compound  space group  method  remark  formation enthalpy [eV/atom]
Sn3Te4 (tin telluride)  R-3m, #166  PET-MAD-S 1.6 (machine-learned potential)  doubtful: it includes the strain energy of another functional's geometry  -0.2